Calculated properties

## indium gallium zinc oxide (InGaZnO4) (space group P2/m, No. 10), H_i-O_i complex, cation-ordered structure, total magnetic moment 1 μB for q = +2 and 0 μB for q = +1, metastable configuration at q = +1
DFT-r2SCAN results
remark: the pair isn't bound at some charges; one charge would lose its carrier to a band; from an extrapolated curve; such values missed their lab check
E(q = +2, Req of q = +1) − E(q = +2, Req of q = +2): 0.96 eV